Computed values

- BaSc₄Au₃Sb (space group P4/nmm): DFT (r2SCAN) formation energy from the elements -0.90 eV/atom
- RhTlGe (space group P4/nmm), no spin: r²SCAN+rVV10 formation energy from the elements -0.20 eV/atom
- molybdenum borocarbide (Mo₂BC) (space group Cmcm): DFT (r2SCAN) formation energy from the elements -0.28 eV/atom
- Li3LaBi2 (space group P-3m1): HSE06+D3 formation energy from the elements -0.95 eV/atom
- GdNi2Ge2 (space group I4/mmm): DFT (r2SCAN) formation energy from the elements -0.69 eV/atom
- K4Li6O5 (space group I4/mmm): DFT (r2SCAN) formation energy from the elements -1.62 eV/atom
- Sn2TeO7 (space group I-42d): r²SCAN+rVV10 formation energy from the elements -1.53 eV/atom
- RaZnOS (space group Cmcm): DFT (r2SCAN) formation energy from the elements -1.97 eV/atom
- SrBeSi (space group P6₃/mmc): DFT (r2SCAN) formation energy from the elements -0.33 eV/atom
- AlB2-type scandium diboride: DFT (PBE) formation energy from the elements -0.84 eV/atom; vs experiment: formation enthalpy -307 kJ/mol (AlB2 type, solution calorimetry)
- TbTh2Al6 (space group P6/mmm): DFT (r2SCAN) formation energy from the elements -0.51 eV/atom
- Ba3SiO5 (space group I4/mcm): DFT (PBEsol) formation energy from the elements -2.98 eV/atom